•Ge≡Ge3 defect near the GeO$_2$/Ge(001) interface, at a depth of 0.8 Å in the Ge from interface 1 by TASK (remark: one site in one model; one charge is only metastable; the same calculation in HSE06 failed its lab check on Si and SiC) -> +1/0 trap level above the germanium valence band edge -0.68 eV, 0/-1 trap level above the germanium valence band edge -0.10 eV